Compound & Space group & Case & Functional & Remark & Result \\
\hline
Ti3Ag3Au & Cmmm & -2.4% biaxial strain in the (010) plane & PBEsol & - & density of states within about 0.4 eV of the Fermi energy 0.615 states/eV per atom; spin polarization around the Fermi energy 8.70 %; maximum site-projected spin moment 0.536 μ_B; strain energy per atom 9.963 meV/atom; mean in-plane stress σ$_{∥}$ (positive = tensile) -3.740 GPa \\
orthorhombic Si$_{2}$CGe & Cmm2 & +3% uniaxial strain along [001], other dimensions held & AM05 & - & density of states within about 0.4 eV of the Fermi energy 0.065 states/eV per atom \\
triclinic CaLa$_{3}$Rh$_{2}$Si$_{2}$ & P1 & - & PBEsol & - & density of states within about 0.4 eV of the Fermi energy 0.741 states/eV per atom \\
tetragonal Ta$_{3}$As$_{2}$ & P4/m & on the lattice of V3As2 & PBEsol & - & density of states within about 0.4 eV of the Fermi energy 0.409 states/eV per atom \\
tetragonal Fe$_{6}$CoPt$_{2}$Ni$_{3}$ & P4mm & - & r²SCAN & - & density of states within about 0.4 eV of the Fermi energy 0.663 states/eV per atom; spin polarization around the Fermi energy -56.11 %; maximum site-projected spin moment 3.092 μ_B \\
tetragonal Ta$_{4}$CO$_{2}$N & P4/mmm & - & M11-L & - & density of states within about 0.4 eV of the Fermi energy 0.412 states/eV per atom \\
tetragonal Fe$_{7}$Rh$_{3}$PdNi$_{3}$ & P4mm & on the lattice of Fe7Co3PdNi3 & r²SCAN & doubtful: it relaxed to a cell whose proportions differ from the given one's by over 8% & density of states within about 0.4 eV of the Fermi energy 0.865 states/eV per atom; spin polarization around the Fermi energy -66.35 %; maximum site-projected spin moment 3.266 μ_B \\
W5MoN6 & P3m1 & - & r2SCAN+SOC & - & density of states within about 0.4 eV of the Fermi energy 0.638 states/eV per atom \\